Formula & Theory & Remark & Thermodynamic energy threshold E_thr at 0 K [eV] \\
\hline
the gas-phase dissociative ionization e⁻ + Ni(O2CH) → Ni + O2CH⁺ (rearranged) + 2 e⁻ & r²SCAN-D4//ωB97X-D3(BJ) & not checked against measurements; an electronic state is unsure & 11.62 \\
the gas-phase dissociative electron attachment e⁻ + SnClBr3 → SnBr3 + Cl⁻ & B2GP-PLYP-D3(BJ)//ωB97X-D3(BJ) & not checked against measurements & -0.10 \\